Computed values

HSE06 run on NaMgSb (space group P4/nmm) finished: calculated E_gap = 1.60 eV
HSE06 run on HAsO3 (space group P21/c) finished: calculated E_gap = 5.76 eV